According to HSE06 on r²SCAN geometries, a Zn atom (neighbours O at 1.88, 1.88 and 1.89 Å; nearest metal Zn at 3.07 Å; 2.21 Å from the defect) at an O vacancy (charge +2; the missing O was bonded to 2 In and 2 Zn; nearest metals Zn at 2.2 Å, In at 2.3 Å, In at 2.4 Å, Zn at 2.5 Å and Zn at 3.4 Å) in InGaZnO4 (amorphous) (remark: such values missed their lab check; a learned potential made the glass) has a ⁶⁷Zn C_Q of 59.0 MHz and an asymmetry parameter of the nuclear quadrupole interaction of 0.22.